Task: estimate the optB88-vdW//rev-vdW-DF2 result for the reaction 1/2 [Cu(Me-amd)]2(g) → Cu(s) + CH3CHNCH3(g) + HCN(g) + 1/2 H2(g) (Me-amd: N,N'-dimethylacetamidinate) (remark: this method missed its lab check, putting depositions too far uphill).
Answer: reaction free energy with each gas at 1 bar (200 °C) -0.38 eV, reaction free energy with each gas at 1 bar (300 °C) -0.69 eV and reaction free energy with each gas at 1 bar (400 °C) -1.01 eV

Q: What does r²SCAN+rVV10//rev-vdW-DF2 give for the reaction 2 RuH2(PF3)4(g) + 3 SiHCl3(g) + H2(g) → Ru2Si3(s) + 8 PF3(g) + 9 HCl(g) (remark: this method missed its lab check, putting depositions too far uphill)?
A: The reaction free energy with each gas at 1 bar (300 °C) is 0.33 eV.

Q: What does rev-vdW-DF2 give for the reaction RuCp2(g) + CH3CH(CH3)OH(g) → Ru(s) + 2 CpH(g) + CH3C(CH2)OH(g) (remark: this method missed its lab check, putting depositions too far uphill)?
A: The reaction free energy with each gas at 1 bar (300 °C) is 0.02 eV and the reaction free energy with each gas at 1 bar (400 °C) is -0.17 eV.

Q: What does RPBE//rev-vdW-DF2 give for the reaction 3 AlH3(N(CH3)3)(g) + 1/2 [Cu(Me-amd)]2(g) → CuAl2(s) + AlH2(Me-amd)(g) + 3 N(CH3)3(g) + 7/2 H2(g) (Me-amd: N,N'-dimethylacetamidinate) (remark: this method missed its lab check, putting depositions too far uphill)?
A: The reaction free energy with each gas at 1 bar (200 °C) is -4.78 eV, the reaction free energy with each gas at 1 bar (300 °C) is -5.29 eV and the reaction free energy with each gas at 1 bar (400 °C) is -5.81 eV.